{"formula": "amorphous In-Zn oxide (In:Zn = 2:1)", "case": "In atom (bonded to 6 O; 2.74 Å from the defect) at an O vacancy holding two H (charge +2; as one H on metal and a hydroxyl; the missing O was bonded to 2 In and 2 Zn; nearest metals Zn at 2.2 Å, In at 2.2 Å, Zn at 2.3 Å, In at 2.6 Å and In at 2.9 Å)", "xc": "LAK on r2SCAN geometries", "remark": "such values missed their lab check, which had only other elements; a learned potential made the glass; includes a lasting rearrangement of the glass; the sign means little, as η is near 1", "nuclear quadrupole interaction constant C_Q(¹¹⁵In) [MHz]": -202}
{"formula": "amorphous phase of In-Ga-Zn-O with 3:1:1 cation stoichiometry", "case": "In atom (bonded to 5 O; 3.17 Å from the defect) at interstitial H (charge -1; as H on metal; nearest metals In at 1.7 Å, Ga at 2.4 Å, Ga at 2.9 Å, In at 2.9 Å and In at 3.2 Å)", "xc": "r2SCAN meta-GGA", "remark": "such values missed their lab check, which had only other elements; a learned potential made the glass; usually not the lowest form at this charge", "nuclear quadrupole interaction constant C_Q(¹¹⁵In) [MHz]": 168, "electric-field-gradient (EFG) asymmetry η": 0.53}
{"formula": "amorphous In-Zn-O with In:Zn = 5:1", "case": "In atom (bonded to 5 O; 2.91 Å from the defect) at interstitial H (charge -1; as H on metal; nearest metals In at 1.9 Å, In at 2.0 Å, In at 2.9 Å, In at 3.1 Å and In at 3.3 Å)", "xc": "HSE06 on r2SCAN geometries", "remark": "such values missed their lab check, which had only other elements; a learned potential made the glass; usually not the lowest form at this charge; includes a lasting rearrangement of the glass; the sign means little, as η is near 1", "nuclear quadrupole interaction constant C_Q(¹¹⁵In) [MHz]": -186}